ωB97M-V/SMD//B3LYP-D4 predicts that the second intermediate in the aqueous cleavage of the Si-N bond of Si(NHSiH3)2(OH)-NHSiH3 (a cluster model of silicon nitride) by H3PO4 with H3O⁺ (3 further explicit waters, etchant at 1 mol/L, its parts already together, associative path; at this point: adduct) has a Si-N Wiberg bond order (bond to the leaving group) of 0.41, an intrinsic atomic orbital charge on the central Si of 1.75 e and an intrinsic atomic orbital charge on the leaving N of -0.93 e. r²SCAN+rVV10 predicts that a surface O atom (bonded to 2 Si; 1.5 Å below the surface's top heavy atom; one of 7 alike) of (0001) surface of α-quartz (SiO2) with 9.7 geminal silanol groups per nm² has a bond length O-Si of 1.62 Å. PBEsol on r²SCAN geometries gives silicon at the boron position in hexagonal TiB2 (P6/mmm) (rich limits from the elemental reference phases or the onset of spontaneous vacancy formation, neglecting secondary compound phases) (remark: not checked against measurements; may not be converged with the cell's size) a solution energy (Ti-rich, Si from bulk Si) of 1.31 eV and a solution energy (B-rich, Si from bulk Si) of 3.01 eV. LAK ΔSCF on r²SCAN geometries gives a Ga atom (with a share of the trapped electrons; neighbours O at 1.85, 1.87 and 1.96 Å; nearest metal In at 2.74 Å; 3.33 Å from the defect) at interstitial H (charge -1; as a hydroxyl; nearest metals In at 2.5 Å, In at 2.7 Å, Zn at 2.7 Å, In at 2.8 Å and Ga at 3.0 Å) in amorphous In-Ga-Zn oxide (In:Ga:Zn = 2:1:1) (remark: not checked against measurements; a learned potential made the glass; metals trap two of the electrons, and in HSE06 such forms are almost never as stable as charge +1; includes a lasting rearrangement of the glass; without the cell's charged background, about 0.2 eV higher per unit of positive charge) a core-level Ga 2p binding-energy shift (relative to its element's mean in the defect-free film) of -0.21 eV. scalar-relativistic ωB97M-V gives the isolated neutral Na–K diatomic system (lowest electronic state found, relative to the separated-atom limit) (remark: not checked against measurements) an interaction energy (2.6 Å apart) of -0.182 eV and an interaction energy (2.8 Å apart) of -0.436 eV. TASK on r²SCAN geometries gives crystalline InGaZnO4 (R3m) containing 7.7×10²⁰ cm⁻³ of substitutional Ti on 6.25% of the Ga positions (layered Ga/Zn ordering, periodically repeated neutral impurities, r2SCAN lattice of the pure host crystal, spin-orbit coupling not included) (remark: not checked against measurements; the band is ill-defined, so it's taken as rigid; dopant states pin the Fermi level, so the carrier count is an estimate) a Fermi level above the conduction band edge of 0.857 eV. PBEsol on HSE06 geometries gives Co on Ga's site in wurtzite GaN (P63mc) (charge 0, spin 2, about Cs symmetry, nucleus: Ga with 4 N at 1.94 to 1.95 Å, 3.18 Å from the atom with the most spin, mean of 2 alike, the higher in isotropic coupling's size of 2 such) (remark: not a gapped ground state in this method; the isotropic part lacks core polarization) an isotropic ⁶⁹Ga hyperfine coupling a of 6.26 MHz and an axial ⁶⁹Ga hyperfine coupling b (A∥ = a + 2b) of 1.32 MHz. HSE06 (relaxed in HSE06) predicts that (O2)_i in a-InZnO (In:Zn = 1:3) (remark: a learned potential made the glass; not checked against measurements, and a related check on crystals missed) has a standard deviation over sites beside voids of the transition level (0/-2) of 0.17 eV, a standard deviation over sites beside voids of the transition level (0/-1) of 0.32 eV and a standard deviation over sites beside voids of the transition level (-1/-2) of 0.14 eV. RPBE ΔSCF on r²SCAN+rVV10 geometries predicts that an O atom (bonded to Mo, and to Si and Co of the surface; one of 2 alike) of intact adsorbed MoO2Cl2 on bare CoSi2(111), ending in a Si-Co-Si trilayer (coverage 0.91 per nm²) (remark: not checked against measurements; partly dissociated, with a bond stretched by over 18%) has a core-level O 1s binding-energy shift (relative to O bonded to Mo in gaseous MoO2Cl2, after adding the adsorbate-free surface's work function) of -2.82 eV. r²SCAN ΔSCF gives a Zn atom (with a share of the trapped electrons; neighbours O at 1.99, 1.99 and 2.19 Å; nearest metal In at 2.55 Å; 1.61 Å from the defect) at an O vacancy holding one H (charge -1; as H on metal; the missing O was bonded to 3 In and 1 Zn; nearest metals Zn at 1.6 Å, In at 1.9 Å, In at 2.4 Å, In at 2.4 Å and Ga at 3.5 Å) in amorphous-phase InGaZnO4 (remark: not checked against measurements; a learned potential made the glass; metals trap two of the electrons, and in HSE06 such forms are almost never as stable as charge +1; without the cell's charged background, about 0.2 eV higher per unit of positive charge) a core-level Zn 2p binding-energy shift (relative to its element's mean in the defect-free film) of 0.33 eV. scalar-relativistic LDA gives the isolated neutral P–Rb diatomic system (lowest electronic state found, relative to the separated-atom limit) (remark: not checked against measurements) an interaction energy (1.1 Å apart) of 76.33 eV, an interaction energy (1.2 Å apart) of 50.21 eV, an interaction energy (1.3 Å apart) of 32.80 eV, an interaction energy (1.4 Å apart) of 21.34 eV, an interaction energy (1.5 Å apart) of 13.84 eV and an interaction energy (1.6 Å apart) of 8.935 eV. PBEsol on r²SCAN+rVV10 geometries gives the (11-20)-plane 180° domain wall of wz-Al0.500Sc0.250Y0.250N (armchair domain wall, single random-alloy snapshot (240 sites)) (remark: not checked against measurements) a wall energy of 154 mJ/m² and a mean barrier for the wall to move one step, held flat of 111 mJ/m². harmonic transition-state theory on RPBE//rev-vdW-DF2 predicts that the reaction W(OH)* → WO* + H* on W(110) has a log10 of the forward rate constant in s⁻¹ (200 °C) of 0.9, a log10 of the forward rate constant in s⁻¹ (300 °C) of 2.8, a log10 of the forward rate constant in s⁻¹ (400 °C) of 4.2 and a log10 of the backward rate constant in s⁻¹ (300 °C, per site at unit coverages) of 0.2. r²SCAN + dilute-defect thermodynamics predicts that Ti vacancy in Al3Ti (I4/mmm) (D022 structure) (remark: this method missed its lab check on diffusion in compounds; uses lower magnetic states in which it wasn't relaxed) has an effective (Arrhenius) formation energy at 300 °C (stoichiometric crystal) of 1.49 eV, an effective (Arrhenius) formation energy at 300 °C (0.2 at.% excess Al) of 0.48 eV and an effective (Arrhenius) formation energy at 300 °C (0.2 at.% excess Ti) of 2.49 eV. RPBE//rev-vdW-DF2 predicts that the surface reaction CCN_ads → C2_ads + N_ads on Al3Sc(111), Al/Sc termination (remark: not checked against measurements; the surface itself rearranges) has a reaction energy (each species adsorbed separately) of -0.10 eV. ωB97X-D3(BJ) predicts that gaseous Co(PF3)2 (name: bis(trifluorophosphine)cobalt) has a Hirshfeld charge on the Co atom of -0.07 e, a Hirshfeld charge on each trifluorophosphine ligand of 0.03 e, a Hirshfeld spin population on the Co atom of 1.10 and a Hirshfeld spin population on each trifluorophosphine ligand of -0.05.